Computed values

DFT-PBEsol gives Ba2ZrTiO6 (space group Fm-3m, cubic) ((110)-plane biaxial strain: +1.6%, cell clamped out of plane) a computed smallest direct gap of 2.230 eV.